First-principles data

ordered Cu$_3$Ta$_{0.5}$Nb$_{0.5}$Se$_4$ in F$\bar{4}$3m
functional: a fit to the RPA's screening (on r2SCAN's bands)
range-separation parameter: 1.25 Å⁻¹

Ti5GeSi2 in Cmcm
functional: r²SCAN
calculated energy gap: 0.00 eV

Y$_{12}$Co$_6$Si in Im$\bar{3}$
functional: r²SCAN
modulus of rigidity (G): 34 GPa
modulus of elasticity in tension: 85 GPa

PbFCl-type ZrOS, (001)-oriented surface
functional: band alignment (HSE06, as a correction to r2SCAN+rVV10)
HER driving force of conduction-band electrons at pH 7 from HSE06: -1.53 eV
HSE06 driving force for water oxidation at pH 7: 1.77 eV
min(HER margin, OER margin) at pH = 7 (HSE06, most stable surface): -1.53 eV

Pt$_7$Al in Fm$\bar{3}$m
functional: r²SCAN
volume per atom: 15.1 Å^3/atom

Sc3SeS2 in Immm, (010) surface
functional: r2SCAN+rVV10
vacuum work function: 2.90 eV

SrGeTeO$_6$ in P312, (10$\bar{1}$1)-oriented surface
functional: r²SCAN
remark: may be polar
surface formation energy: 1.04 J m⁻²

K2CuTaSe4 in Fddd
functional: r²SCAN
magnetization M: 0.00 μB per atom

RbCu$_2$TaSe$_4$ in Ama2
functional: r2SCAN+rVV10
ρ: 5.65 g/cm3
signed distance to the hull of all other phases (positive above): -11 meV atom⁻¹
E$_{coh}$: 4.37 eV/atom

CaSbO$_3$ in R3
functional: G0W0@r2SCAN
calculated difference between the direct and fundamental G0W0 band gaps without excitonic effects: 0.33 eV

CuSn2Sb3 in Cc, (021) surface
functional: r2SCAN+rVV10
surface formation energy: 0.67 J m⁻²

ordered CuIn$_{0.5}$Al$_{0.5}$SeS in P1
functional: HSE
calculated energy gap: 1.77 eV

CuMgV2O7 in P2/c
functional: r²SCAN
formation energy from the elements: -2.32 eV/atom

NiRh$_2$InB in P4/mmm
functional: r²SCAN
magnetization M: 0.00 μB per atom

(N3S4)(NO3) in P21/c, interstitial H
functional: the study of a defect in DD-RSH-CAM (with r2SCAN+rVV10's lattice and size correction)
defect acceptor ionization energy E$_A$ − E$_V$ from DD-RSH-CAM: 3.15 eV
DD-RSH-CAM energy separation between the deepest defect level and the nearer of the VBM and CBM: 1.53 eV
DD-RSH-CAM donor level of H$_i$ below the conduction band minimum: 1.53 eV
E$_f$(H_i⁺) at the VBM (DD-RSH-CAM, relative to H$_2$ gas): -2.23 eV

zinc blende CaS, (110)-oriented surface
functional: r²SCAN
ionization potential: 5.23 eV

K$_6$CdTe$_4$ in P6$_3$mc, (21$\bar{3}$0)-oriented surface
functional: r²SCAN
remark: perhaps lowered by a distortion
surface formation energy: 0.24 J m⁻²

Na5UO2(HSO4)(SO4)3·H2O in P-1
functional: r2SCAN+rVV10
formation energy from the elements: -1.95 eV/atom

AgIn3As2Te2 in P-4m2
functional: HSE
calculated energy gap: 0.41 eV

AgGaS$_2$ in P3m1
functional: r²SCAN
hydrogenic acceptor ionization energy E$_A$: 16.1 meV
acceptor Bohr radius: 14.5 Å
shallow-donor binding energy in the hydrogenic effective-mass approximation: 7.5 meV
a$_B$* of a hydrogen-like donor: 32.7 Å
static permittivity ε$_s$ in the screened Coulomb potential of a point charge: 30.3

TaReSi in P$\bar{6}$2m
functional: r2SCAN+rVV10
ρ: 14.94 g/cm3
signed distance to the hull of all other phases (positive above): 20 meV atom⁻¹
E$_{coh}$: 7.59 eV/atom
N(E$_F$): 0.72 per eV per atom

Sr2Ag5In3 in Ibam
functional: r²SCAN
magnetization M: 0.00 μB per atom

Y5Zn2 in C2/c
functional: r²SCAN
volume per atom: 28.0 Å^3/atom

La$_{24}$Al$_7$MoO$_{48}$ in Cm
functional: GGA-PBEsol
volume per atom: 15.3 Å^3/atom

Pr$_3$Cu$_4$Sn$_4$ in Immm, (011)-oriented surface
functional: r²SCAN
surface formation energy: 0.94 J m⁻²

Ga$_2$Al$_4$O$_9$ in P$\bar{3}$c1
functional: HSE
calculated energy gap: 6.69 eV

Na5YO4 in Immm
functional: r2SCAN+rVV10
formation energy from the elements: -2.01 eV/atom

TlVO3 in Pbcm, (100) surface
functional: r2SCAN+rVV10
remark: perhaps lowered by a distortion
surface formation energy: 0.35 J m⁻²

YFeSi in P4/nmm
functional: r²SCAN
incompressibility: 95 GPa

Ag$_3$InAl$_2$Se$_6$ in I$\bar{4}$
functional: HSE06+D3
volume per atom: 24.7 Å^3/atom

PtW$_7$Se$_{16}$ in P1
functional: r2SCAN+rVV10
volume per atom: 21.1 Å^3/atom

ordered Mg$_{0.2}$Zn$_{0.8}$Se in P3m1
functional: DD-r2SCANH with spin-orbit coupling
calculated energy gap: 2.88 eV